{"formula": "ordered AgSn₀.₅Ge₀.₅Te₂", "sg": "Fmm2, #42", "case": "neutral hydrogen at an interstitial site, 32-atom supercell, elemental reference states", "xc": "r2SCAN+SOC", "remark": "doubtful: it includes the strain energy of another functional's geometry", "energy of formation [eV]": 0.8}
{"formula": "braggite PdPt₃S₄", "case": "neutral palladium-on-sulfur antisite, 32-atom supercell, elemental reference states", "xc": "MACE-MPA-0 (machine-learned potential)", "energy of formation [eV]": 2.3}
{"formula": "Co₂NiRb₂S₄", "sg": "Fmmm, #69", "case": "neutral nickel vacancy, 36-atom supercell, elemental reference states", "xc": "vdW-DF2", "remark": "doubtful: it includes the strain energy of another functional's geometry", "energy of formation [eV]": 1.2}
{"formula": "ZrW2MoS8", "sg": "Cm", "case": "neutral Li interstitial, 24-atom cell, from the pure elements", "xc": "rVV10", "remark": "doubtful: the cells may differ in a second way, such as a distortion that only some of them made, so their differences needn't come from the stated change", "energy of formation [eV]": -2.2}
{"formula": "As₂MgO₆", "sg": "P3̄1m, #162", "case": "neutral oxygen vacancy, 27-atom supercell, elemental reference states", "xc": "GAM", "remark": "doubtful: it includes the strain energy of another functional's geometry", "energy of formation [eV]": 3.4}
{"formula": "Ti2Ir9Ni", "sg": "P4/mmm", "case": "neutral Ni vacancy, 48-atom cell, from the pure elements", "xc": "TM", "remark": "doubtful: it includes the strain energy of another functional's geometry", "energy of formation [eV]": 2.2}
{"formula": "ordered Si₃.₅Ge₁.₅C₂", "sg": "R3, #146", "case": "neutral silicon vacancy (next to 3 C), 42-atom supercell, elemental reference states", "xc": "AM05", "remark": "doubtful: it includes the strain energy of another functional's geometry", "energy of formation [eV]": 2.6}
{"formula": "ordered Cd₀.₁₂₅Hg₀.₁₂₅Zn₀.₇₅Se", "sg": "P4̄2m, #111", "case": "neutral selenium interstitial, 32-atom supercell, elemental reference states", "xc": "DFT-PBEsol", "energy of formation [eV]": 1.8}